{"formula": "Bi4PO4I", "sg": "C2/m", "xc": "DFT (PBE)", "average distance from the I site to its 4 nearest neighbors [Å]": 3.442}